With optB86b-vdW, we obtain for a sheet of MoTe2 (remark: doubtful: it includes the strain energy of another functional's geometry) a formation energy of -0.16 eV/atom. With r²SCAN, we obtain for MoWB8 (Pmmm) (1 + 1 superlattice) a formation energy of -0.15 eV/atom. Calculations on MnPtPdNi (Pmmm, No. 47) with vdW-DF2 (remark: doubtful: it includes the strain energy of another functional's geometry) yield a formation energy of -0.12 eV/atom. Calculations on AlCNi₃ (Pm3̄m, No. 221) with GGA-PBEsol yield a formation energy of -0.24 eV/atom. Calculations on CdZnSeTe (Pmm2, No. 25) with RPBE (remark: doubtful: it includes the strain energy of another functional's geometry) yield a formation energy of -0.50 eV/atom. With vdW-DF-cx, we obtain for ZrCl4 (P2/c) (remark: doubtful: it includes the strain energy of another functional's geometry) a formation energy of -1.97 eV/atom. Measurements on it find a formation enthalpy of -982.6 kJ/mol (298 K). Calculations on CoNiSSe (P-6m2) (4 + 4 superlattice) with MACE-MPA-0 (machine-learned potential) yield a formation energy of -0.22 eV/atom. Calculations on LaPtSi (I4₁md, No. 109) with r2SCAN+rVV10 (remark: doubtful: it includes the strain energy of another functional's geometry) yield a formation energy of -1.25 eV/atom. With SevenNet-l3i5 (machine-learned potential), we obtain for PbHfO3 (P4mm) a formation energy of -2.57 eV/atom. With LDA, we obtain for FeCoSb2PS (Pm) (1 + 1 superlattice) a formation energy of -0.35 eV/atom. With rev-vdW-DF2, we obtain for HfSnS₂Se₂ (P3m1, No. 156) a formation energy of -1.01 eV/atom. Calculations on Ti2TaAlC2 (P63/mmc) with r²SCAN (remark: doubtful: it includes the strain energy of another functional's geometry) yield a formation energy of -0.86 eV/atom. Calculations on Ga₄AsPSb₂ (P4̄m2, No. 115) ((1,1) superlattice) with GGA-PBEsol (remark: doubtful: it includes the strain energy of another functional's geometry) yield a formation energy of -0.18 eV/atom. Calculations on NbSiC₂ (P6₃mc, No. 186) with GGA-PBEsol yield a formation energy of 0.14 eV/atom. With r²SCAN, we obtain for Ti₆AlInC₂ (P4/mmm, No. 123) ((1,1) superlattice) (remark: doubtful: it includes the strain energy of another functional's geometry) a formation energy of -0.68 eV/atom. Calculations on BaPd₂As₂ (C2/m, No. 12) with GGA-PBEsol yield a formation energy of -0.77 eV/atom.